[TASK] interstitial H near the SiO2/Si0.75Ge0.25(001) interface, with the Si0.75Ge0.25 strained to Si, distance to interface 1 = 5.6 Å, in a-SiO2, CN(O) = 1 at q = +1, CN(Si) = 1 at q = -1 (remark: one site in one model; its depth differs with its charge; the same calculation in HSE06 missed its lab check): (+1/-1) charge transition level above the VBM of Si0.75Ge0.25 = 0.21 eV